Computed values

rev-vdW-DF2 predicts that a (100)-oriented surface of ZnAg2Ca3 [Cmmm] (film thickness 7.7 Å) has a theoretical band gap of 0.0 eV.
GGA-PBEsol predicts that a (10-10)-oriented film of Au6Ca2Sb (ca. 11 Å thick, in the ordered crystal's own setting, outermost Au sites occupied by Ag) has a theoretical band gap of 0.0 eV.
HSE06 gives the (010) surface of Bi4S5Se [C2/m] (4.0 Å film) a theoretical band gap of 2.1 eV.
PBEsol+DMFT predicts that a (100)-oriented surface of HgFeO [C2/m] (film thickness 4.3 Å) has a theoretical band gap of 0.0 eV.